With DFT (r2SCAN), we obtain for H_i at the a-SiO2/a-InGaZnO4 interface (model no. 2) (5.0 Å into the amorphous SiO2 from interface 2, bonded to 1 O at charge +1, bonded to 1 Si at charge -1, Fermi level at the VBM of amorphous InGaZnO4, against H2 molecules) (remark: one site in one model; not checked against measurements) a formation energy (charge +1) of -1.36 eV, a formation energy (charge 0) of 2.87 eV and a formation energy (charge -1) of 3.93 eV.